[one-shot HSE06 on r2SCAN+rVV10 orbitals and geometries] m-HfO2 (-101) slab in vacuum (P21/c, 8 cation layers), 2×1 surface cell, no adsorbates (remark: not checked against measurements; the k-mesh can miss a band edge): electron affinity from the bulk CBM, averaged over both surfaces = 2.03 eV
[one-shot HSE06 on r2SCAN+rVV10 orbitals and geometries] polar o-phase (Pca21) ZrO2 (101) film with 8 layers of metal ions and vacuum on both sides, polar axis along c, 1×2 cell, OH⁻ added to the positive face and H⁺ to the negative face, 1 of each per 74 Å² cell (remark: not checked against measurements; sensitive to the arrangement of H; the k-mesh can miss a band edge): electron affinity from the bulk CBM at the positive polar surface = 1.24 eV, depth of the bulk conduction band minimum below the vacuum level of the negative polar face = 2.07 eV
[HSE06 on r2SCAN+rVV10 geometries] polar o-phase (Pca21) Hf0.5Zr0.5O2 (110) film with 8 layers of metal ions and vacuum on both sides, bare slab strained biaxially to -1.5%, with c as the polar axis and Hf planes alternating with Zr planes (remark: not checked against measurements; the k-mesh can miss a band edge): electron affinity from the bulk CBM, averaged over both surfaces = 1.06 eV